Simulation summary

crystal & space group & method & calculated minimum direct band gap [eV] \\
\hline
BaYAgSe$_{3}$ & Cmcm, orthorhombic & HISS+SOC & 2.639 \\